Formula; System; Functional; Remark; Result
surface-bound SiH2F on silicon-terminated CoSi2(111); -; rev-vdW-DF2; -; "nearest-neighbour Si_ads–Co_surf distance 2.35 Å; d_min(Si_ads-Si_surf) 2.83 Å; intramolecular F–Si bond length of the adsorbed species 1.64 Å; intramolecular Si–H bond length of the adsorbed species 1.50 Å"
SiH2(NMe2)2 adsorbed on bare Co(0001); coverage 1.19 per nm², intact; rev-vdW-DF2; at best metastable, as a reacted form is lower in r2SCAN+rVV10; shortest interfacial Si-Co bond, adsorbate Si to substrate Co 2.22 Å